{"compound": "ZnGaInO₄", "space_group": "P2/m", "system": "F interstitial paired with the H interstitial, Ga and Zn ordered in rows, charge +1, spin 1/2, about C1 symmetry, nucleus: Ga with 4 O at 1.81 to 1.86 Å, 2.6 Å from the atom with the most spin", "method": "HSE", "remark": "a lower, rearranged state exists; the isotropic part lacks core polarization", "smallest-magnitude principal value of the ⁶⁹Ga hyperfine tensor [MHz]": -46.9, "intermediate-magnitude principal value of the ⁶⁹Ga hyperfine tensor [MHz]": -48.1, "⁶⁹Ga principal hyperfine coupling constant (largest in magnitude) [MHz]": -50.0}